DFT results

* reaction Ir(cod)(Cp)* + H* → Ir(cod)* + CpH* on Ir(100), cod: 1,5-cyclooctadiene: r2SCAN+rVV10//rev-vdW-DF2 (remark: this method puts whole depositions too far uphill) reaction energy (each species adsorbed separately) -3.35 eV